r2SCAN+U shifted to the HSE06 gap predicts that UAcSr2O6 (P21/c) has an onset of direct absorption at 1 per μm of 5.56 eV, a calculated onset above band gap of 1.60 eV, an onset of direct absorption at 10 per μm of 5.74 eV, a direct absorption at 589 nm of 0.00 per μm and an efficiency of an ideal solar cell 0.5 μm thick by direct absorption of 0.0 %. r2SCAN meta-GGA gives Zr2Rh3Cd (P-3m1) an absorption of a small sphere in water (400 to 700 nm) of 12 μm²/μm³ and an absorption of a small sphere in water (700 to 1350 nm) of 6.4 μm²/μm³. r2SCAN+rVV10 gives YLa3K4Te8 (R-3m) an energy of formation of -1.72 eV per atom. r2SCAN meta-GGA gives Ni13Nd3B2 (P6/mmm) a nearest neighbours (Ni–B) of 2.04 Å, a nearest neighbours (Ni–Ni) of 2.43 Å and a nearest neighbours (Nd–Ni) of 2.88 Å. r2SCAN meta-GGA gives PdRb2O2 (Immm) a nearest neighbours (Pd–O) of 2.07 Å and a nearest neighbours (Rb–O) of 2.88 Å. HSE06 hybrid DFT gives TlLaC2O6 (C2/c) a calculated least direct gap of 5.93 eV, a calculated band gap with spin-orbit coupling of 5.46 eV and a calculated least direct gap with spin-orbit coupling of 5.66 eV. r2SCAN+rVV10 gives PtTe2 (P63mc) an elastic constant (C11) of 132 GPa, an elastic constant (C12) of 57.0 GPa, an elastic constant (C13) of 23.7 GPa, an elastic constant (C33) of 41.5 GPa and an elastic constant (C44) of 13.3 GPa. r2SCAN+rVV10 predicts that S4Br2O15 (P1) has an energy above hull of 37 meV/atom, a cohesive energy of 3.62 eV/atom and a density of 3.06 g/cm³. r2SCAN meta-GGA predicts that Ni2Co4La3 (C2/m) has a plasma frequency of 1.84 eV, a rms Fermi velocity of 2.14 ×10⁵ m/s, a resistivity times mean free path of 34.6 ×10⁻¹⁶ Ω m², a lowest plasma frequency of 1.44 eV, a highest plasma frequency of 2.08 eV and a resistivity times mean free path along best axis of 28.5 ×10⁻¹⁶ Ω m². r2SCAN meta-GGA gives PbCaNa2F8 (Pmmm) a field gradient Vzz (Na) of 0.62 ×10²¹ V/m², a field gradient's asymmetry (Na) of 0.10, a quadrupole coupling size (Na) of 1.55 MHz, a highest NQR line (Na) of 0.778 MHz, a field gradient Vzz (Ca) of -3.60 ×10²¹ V/m² and a field gradient's asymmetry (Ca) of 0.62. r2SCAN+rVV10 gives PtY2Se (R3m) a nearest neighbours (Y–Pt) of 2.80 Å and a nearest neighbours (Y–Se) of 3.02 Å. r2SCAN+rVV10 gives MgCaCs2As2 (P-4m2) a mean electron mass of 0.29 electron masses.